Calculated properties

Q: What does r2SCAN+U give for NiPdO(PO4) (C2/c)?
A: The total magnetic moment per atom is 0.00 Bohr magnetons per atom.